{"formula": "fluorosilicate glass (SiOF) with 7% F (modelled as Si36F8O68)", "case": "reaction Si-F + HBr → Si-Br + HF of one molecule with one Si-F bond, at one 1.59 Å bond picked for a low transition state, with the attacked Si bonded to 1 F and 3 O, and the leaving F to 1 Si, with the molecule beside it, before it reacts", "xc": "r2SCAN+rVV10", "remark": "the glass is a bond-switching model", "Bader effective charge of the Si being attacked [e]": 3.28, "leaving F Bader charge [e]": -0.86, "partial charge (Bader) on the molecule's Br [e]": -0.10, "net Bader charge on the transferring H [e]": 0.14}
{"formula": "amorphous SiCN:H with a hydrogen content of 39 at.% (simulation cell Si₃₆N₂₂C₂₈H₅₄)", "case": "reaction Si-H + H2 → Si-H + H2 of one molecule with one Si-H bond, at one 1.48 Å bond picked for a low transition state, with the attacked Si bonded to 1 H and 3 C, and the leaving H to 1 Si, with the molecule beside it, before it reacts", "xc": "r2SCAN+rVV10", "remark": "the glass is a bond-switching model", "Bader effective charge of the Si being attacked [e]": 2.70, "leaving H Bader charge [e]": -0.69, "AIM charge on the attacking hydrogen atom from the reactant molecule [e]": -0.03, "net Bader charge on the transferring H [e]": 0.02}
{"formula": "amorphous SiN:H network in which H makes up 20% of the atoms (Si₄₄N₆₂H₂₆ cell)", "case": "reaction Si-N + H2 → Si-H + H-N of one molecule with one Si-N bond, product, from one representative scissile bond (1.71 Å) with the attacked Si centre bound to 4 N and the leaving-group N bound to 3 Si at 111° and 131° to the scissile bond", "xc": "r2SCAN+rVV10", "remark": "the glass is a bond-switching model; the attacked bond doesn't fully break", "Bader effective charge of the Si being attacked [e]": 2.98, "leaving N Bader charge [e]": -2.06, "AIM charge on the attacking hydrogen atom from the reactant molecule [e]": -0.68, "net Bader charge on the transferring H [e]": 0.46}
{"formula": "Si₄O₅N₂ with an amorphous structure", "case": "reaction Si-O + HF → Si-F + H-O of one molecule with one Si-O bond, at one 1.65 Å bond picked for a low product, with the attacked Si bonded to 2 O and 2 N, and the leaving O to 2 Si at an angle of 91° to the bond, before the molecule comes", "xc": "r2SCAN+rVV10", "remark": "a learned potential made the glass", "Bader effective charge of the Si being attacked [e]": 3.13, "leaving O Bader charge [e]": -1.62}
{"formula": "carbon-bridged OSG (SiCOH) with bridging CH₂:O = 1:3 (model Si₃₂C₁₆O₄₈H₃₂)", "case": "reaction Si-C + H2 → Si-H + H-C of one molecule with one Si-C bond, saddle-point configuration for scission of one 1.87 Å bond selected as typical, 1 O and 3 C on the attacked Si, 2 H and 2 Si on the outgoing C, whose other bonds start at 109°, 110° and 116° to it", "xc": "r2SCAN+rVV10", "remark": "the glass is a bond-switching model; other bonds change too", "Bader effective charge of the Si being attacked [e]": 2.89, "leaving C Bader charge [e]": -1.15, "AIM charge on the attacking hydrogen atom from the reactant molecule [e]": -0.58, "net Bader charge on the transferring H [e]": 0.09}
{"formula": "B- and P-doped silica glass with B:P:Si = 3:2:14 (simulated as Si₂₈B₆P₄O₇₅)", "case": "reaction Si-O + HF → Si-F + H-O of one molecule with one Si-O bond, single representative site in the absence of the molecule, bond length 1.62 Å, bond angle 143° at O, nearest neighbors 4 O for the attacked Si and 2 Si for the leaving O", "xc": "r2SCAN+rVV10", "remark": "the glass is a bond-switching model", "Bader effective charge of the Si being attacked [e]": 3.27, "leaving O Bader charge [e]": -1.63}
{"formula": "OSG network (SiCOH) of composition Si₃₀C₁₀O₅₅H₃₀ with a third as many CH3 groups as silicon atoms", "case": "reaction Si-CH3 + H2 → Si-H + CH4 of one molecule with one Si-CH3 bond, molecule alongside one representative 1.83 Å linkage but not yet reacted, for attack on Si (linked to 3 O, 1 C) with C leaving (linked to 3 H, 1 Si, at 110°/111°/112° to the bond)", "xc": "r2SCAN+rVV10", "remark": "the glass is a bond-switching model", "Bader effective charge of the Si being attacked [e]": 3.16, "leaving C Bader charge [e]": -0.73, "AIM charge on the attacking hydrogen atom from the reactant molecule [e]": 0.03, "net Bader charge on the transferring H [e]": -0.03}
{"formula": "amorphous SiBCN (hydrogen content 8 at.%, cell composition Si₂₈B₂₄N₅₄C₈H₁₀)", "case": "reaction Si-C + HF → Si-F + H-C of one molecule with one Si-C bond, at one 2.01 Å bond picked as typical, with the attacked Si bonded to 2 N and 2 C, and the leaving C to 4 Si at angles of 91°, 115° and 117° to the bond, before the molecule comes", "xc": "r2SCAN+rVV10", "remark": "the glass is a bond-switching model", "Bader effective charge of the Si being attacked [e]": 2.88, "leaving C Bader charge [e]": -2.67}